Simulation summary

| Crystal | Space group | Functional | Remark | Energy of formation [eV/atom] |
|---|---|---|---|---|
| Zn$_{2}$HfTiN$_{4}$ | #10 | DFT-r2SCAN | - | -0.99 |
| ScSn$_{2}$TaO$_{6}$ | #38 | SCAN | doubtful: it includes the strain energy of another functional's geometry | -2.56 |
| MgCoNi$_{2}$C | #123 | PET-OMat-S (machine-learned potential) | - | -0.15 |
| Cs$_{2}$AuBr | #123 | r2SCAN+D3(BJ) | - | -1.26 |
| AgK$_{2}$Rb$_{2}$F$_{5}$ | #12 | DFT-PBEsol | - | -2.30 |
| GaAlNP | #26 | PET-OMAD-S (machine-learned potential) | - | -0.61 |
| Al$_{2}$CO | #166 | r2SCAN+rVV10 | - | -1.47 |
| Mg$_{3}$Ir$_{2}$RhGa$_{3}$ | #189 | DFT-HSE06 | - | -0.58 |
| KCl$_{2}$ | #139 | DFT-HSE06 | - | -1.39 |
| Ta$_{2}$CrRu | #123 | optB88-vdW | - | -0.30 |
| PbHgSe$_{2}$ | #156 | optB88-vdW | - | -0.34 |
| TaNbWRu$_{3}$ | #6 | DFT-r2SCAN | - | -0.22 |